DFT results

Within r2SCAN meta-GGA, Sc₂ZrInO [P4/mmm, No. 123] is found to have a n(Sc 3d) per atom summed over filled states of 1.8, an occupied Sc 3d band centre relative to E_F of -2.14 eV, a n(Zr 4d) per atom summed over filled states of 3.1, an occupied Zr 4d band centre relative to E_F of -1.91 eV, a n(In 5s) per atom summed over filled states of 1.2 and an occupied In 5s band centre relative to E_F of -6.51 eV.
Within r2SCAN meta-GGA, TaWRh₆ [P4/mmm, No. 123] (remark: metallic, and in good metals electrons carry most of the heat) is found to have a bulk modulus divided by modulus of rigidity of 1.75, a longitudinal wave speed c_L of 6.08 km s⁻¹, a transverse sound velocity of 3.46 km s⁻¹, a mean sound speed of 3.85 km s⁻¹, a Debye temperature T_D of 472 K and a minimum lattice thermal conductivity of 1.2 W m-1 K-1.
Within r2SCAN meta-GGA, TbNiC2 [Amm2] is found to have an average volume per atom of 12.2 Å^3/atom.
Cu₂Mg(PO₄)₂ [P1, No. 1] was studied in r2SCAN meta-GGA, where its bulk modulus B equals 91 GPa.
Within r2SCAN meta-GGA, YCu₂AgP₂ [P3̄m1, No. 164] is found to have a volume-specific absorption cross-section σ_abs/V of a small sphere in H₂O (400–700 nm) of 12 μm²/μm³ and a volume-specific absorption cross-section σ_abs/V of a small sphere in H₂O (700–1350 nm) of 3.3 μm²/μm³.
Within r2SCAN meta-GGA, CaZr4(PO4)6 [R-3] is found to have a n(Zr 4d) per atom summed over filled states of 1.7, a Zr 4d-band center vs. VBM (occupied states) of -3.87 eV, a n(P 3p) per atom summed over filled states of 1.0, a P 3p-band center vs. VBM (occupied states) of -5.00 eV, a n(O 2p) per atom summed over filled states of 5.0 and an O 2p-band center vs. VBM (occupied states) of -2.68 eV.
Within r2SCAN meta-GGA, CaGeN2 [I-42d] is found to have a m_e* of 0.33 m₀.
Y2ZrZn6 [P6/mmm] was studied in r2SCAN meta-GGA, where its reflectivity at 450 nm equals 38 %, its reflectivity at 550 nm equals 48 %, its reflectivity at 633 nm equals 56 % and its reflectivity at 650 nm equals 57 %.
Within r2SCAN meta-GGA, BaAg4In6 [P-6m2] is found to have a reflectivity at 450 nm of 72 %, a reflectivity at 550 nm of 75 %, a reflectivity at 633 nm of 73 % and a reflectivity at 650 nm of 72 %.
La₃Ru₂Si₄ [C2/m, No. 12] was studied in r2SCAN meta-GGA, where its free-carrier plasma frequency equals 2.61 eV, its root-mean-square Fermi velocity equals 3.09 ×10⁵ m/s, its product of electrical resistivity ρ and carrier mean free path λ equals 23.9 ×10⁻¹⁶ Ω m², its lowest Drude plasma frequency equals 1.98 eV, its ħω_p (max) equals 2.95 eV and its resistivity scaling figure of merit ρλ for the best axis equals 19.4 ×10⁻¹⁶ Ω m².
κ-Zr₉Mo₄S was studied in r2SCAN meta-GGA, where its average Bader volume per Zr atom equals 19.1 Å3, its average Bader volume per Mo atom equals 22.7 Å3 and its average Bader volume per S atom equals 22.2 Å3.
Within r2SCAN meta-GGA, Y₃Rh₂Pt [P4/mmm, No. 123] is found to have a volume-specific absorption cross-section σ_abs/V of a small sphere in H₂O (400–700 nm) of 26 μm²/μm³ and a volume-specific absorption cross-section σ_abs/V of a small sphere in H₂O (700–1350 nm) of 6.0 μm²/μm³.